Simulation summary

silver tricyanomethanide (space group Ima2, orthorhombic) | PET-OMat-S+D3(BJ) (machine-learned potential) | volume 15.5 Å³ per atom
HgInAu6Mg4 (space group P2/m, monoclinic) | DFT-HSE06 | volume 18.3 Å³ per atom
Pd8W (space group I4/mmm, tetragonal) | EAM (force field) | volume 15.2 Å³ per atom
nickel trifluoride(11-20) (space group R-3, rhombohedral), 9.6 Å thick layer | DFT-HSE06 | largest spin moment on one atom 0.947 μB
Ga2PtIrLa (space group Cmme, orthorhombic) | AM05 | density of states within about 0.4 eV of the Fermi level 0.516 states/eV per atom
Zn4SSe2Te (space group R3m) | DFT-PBEsol | bulk modulus 63 GPa
AuSr2Sb(110) (space group Fm-3m, cubic), 13.7 Å thick layer | HISS+SOC | ionization energy 3.35 eV
MgCa3S2O2 (space group Cmmm, orthorhombic) | DFT-PBEsol (remark: doubtful: the cell and its end members may not have kept one structure) | energy of mixing from Ca3MgO4 and Ca3MgS4 in the Cmmm structure 298.0 meV/atom
MgVO3 (space group Cmcm), Mo substituting for V, 1 in 6 | DD-PBE0 (remark: doubtful) | calculated widest gap near the Fermi level 3.121 eV
In2CoZr3Hf3 (space group P-62m, hexagonal) | DFT-PBEsol | volume 20.4 Å³ per atom
Ni3Mg2LiH9 (space group P-3m1, trigonal) | DFT-r2SCAN | formation energy -0.25 eV per atom
CaCo2P2 (space group P4/nmm), (100) surface, 3.8 Å film | DFT-PBEsol | density of states within about 0.2 eV of the Fermi level 0.823 states/eV per atom | spin polarisation near the Fermi level -35.92 % | largest spin moment on one atom 0.965 μB